formula & space group & case & method & remark & formation enthalpy [eV/atom] & experimental value \\
\hline
monoclinic Ti$_{3}$ZrSi$_{8}$ & Cm & - & GGA-PBE & - & -0.6 & - \\
Al2SbAs & P-4m2 & - & LDA & - & -0.3 & - \\
ReHf$_{2}$WS$_{5}$Se$_{3}$ & Pm & - & rev-vdW-DF2 & doubtful: it includes the strain energy of another functional's geometry & -1.0 & - \\
rhombohedral InSb$_{3}$S$_{6}$ & R3m & - & vdW-DF-C09 & doubtful: it includes the strain energy of another functional's geometry & -0.5 & - \\
orthorhombic CaPbTi$_{2}$O$_{5}$S & Amm2 & - & SevenNet-l3i5 (machine-learned potential) & - & -2.5 & - \\
Ir$_{4}$CuCoO$_{8}$ & F$\bar{4}$3m & - & RPBE & doubtful: it includes the strain energy of another functional's geometry & -0.3 & - \\
hexagonal NiSi & P6$_{3}$/mmc & initial structure: wurtzite & GGA-PBEsol & - & 0.0 & NiSi (Pnma): formation enthalpy = -89.6 kJ/mol (298 K) \\
rhombohedral NaLiTaNbO$_{6}$ & R3 & - & PW91 & doubtful: it includes the strain energy of another functional's geometry & -2.7 & - \\
TiO2-II & Pbcn & - & LAK & doubtful: it includes the strain energy of another functional's geometry & -3.4 & TiO2 (rutile, P42/mnm): formation enthalpy = -219 kcal/mol (298 K) \\
tetragonal Co$_{2}$NiPtCu$_{4}$ & P4mm & - & GGA-PBE & - & 0.0 & - \\
trigonal ZrTi$_{2}$N$_{3}$ & P$\bar{3}$m1 & ordered P$\bar{3}$m1 structure with 17% unlike-atom pairs & GGA-PBEsol & - & -1.9 & - \\
hexagonal TaVN$_{2}$ & P$\bar{6}$ & - & SevenNet-0 (machine-learned potential) & - & -0.9 & - \\